DFT results

Formula  Case  Theory  Remark  Result
Sn-substituted Pca2₁ ZrO2, 6.25% of cation sites  (001) film, -2% biaxial strain, Zr30Sn2O64 SQS cell, single domain, axis 1 = long axis, axis 3 ∥ P (fluorite reference)  r2SCAN  not checked against measurements  second-order elastic constant C11 414 GPa; second-order elastic constant C22 391 GPa; second-order elastic constant C33 403 GPa; second-order elastic constant C23 143 GPa; second-order elastic constant C13 121 GPa; second-order elastic constant C12 180 GPa
In and Gd co-doped wurtzite AlN (8.33% and 8.33% of cation sites, respectively)  stress-free, Al40In4Gd4N48 SQS supercell, one configuration, monodomain  r2SCAN+rVV10  not checked against measurements  second-order elastic constant C11 337 GPa; second-order elastic constant C12 137 GPa; second-order elastic constant C13 111 GPa; second-order elastic constant C33 329 GPa; second-order elastic constant C44 96 GPa
polar orthorhombic ZrO2 (space group Pca2_1) with 6.25% of the cations replaced by Zn and 6.25% by Mo  zero stress, single Zr28Zn2Mo2O64 SQS, single domain, axis 1 ∥ long axis, axis 3 ∥ P (fluorite reference)  HSE06  not checked against measurements  second-order elastic constant C11 230 GPa; second-order elastic constant C22 347 GPa; second-order elastic constant C33 358 GPa; second-order elastic constant C23 113 GPa; second-order elastic constant C13 57 GPa; second-order elastic constant C12 82 GPa
Pca2₁ ZrO2 with 3.12% Y on cation sites and 1.56% Cl on anion sites  zero stress, single Zr31YO63Cl SQS, single domain, axis 1 ∥ long axis, axis 3 ∥ P (fluorite reference)  r2SCAN  not checked against measurements  second-order elastic constant C11 340 GPa; second-order elastic constant C22 368 GPa; second-order elastic constant C33 362 GPa; second-order elastic constant C23 119 GPa; second-order elastic constant C13 95 GPa; second-order elastic constant C12 130 GPa